formula & space group & functional & result \\
\hline
NaO2 & Pbca & r2SCAN shifted to the HSE06 gap & refractive index in the long-wavelength limit 1.93; ε$_∞$ 3.73; optical constant n at 589 nm 2.54; optical anisotropy Δn in the long-wavelength limit 0.179; birefringence at a wavelength of 589 nm 0.362; threshold energy for direct absorption of 1 per micrometer 2.39 eV \\
FrUSbO6 & Imma & HSE06 & theoretical band gap E$_g$ 3.30 eV \\
O$_3$RhSc & #63 & r2SCAN & electric field gradient (EFG) V$_{zz}$ at scandium nuclei -3.09 ×10²¹ V/m²; quadrupole asymmetry parameter for scandium 0.79; absolute value of eQV_zz/h at the scandium nucleus 16.4 MHz; highest nuclear quadrupole resonance frequency of scandium 3.28 MHz; electric field gradient (EFG) V$_{zz}$ at rhodium nuclei -8.62 ×10²¹ V/m²; quadrupole asymmetry parameter for rhodium 0.75 \\
Mg$_3$PdPt & #63 & r2SCAN & 4d-projected electron count per Pd site in the occupied bands 9.7; palladium 4d band centre (filled states only, Fermi level at zero) -3.18 eV; 5d-projected electron count per Pt site in the occupied bands 9.5; platinum 5d band centre (filled states only, Fermi level at zero) -3.32 eV \\